Simulation summary

MgHgCd2Te4 (I-4) was studied in HSE (remark: doubtful: it includes the strain energy of another functional's geometry), where its formation energy referenced to the I-42d phases of MgCdTe2 and HgCdTe2 equals 2.279 meV per atom.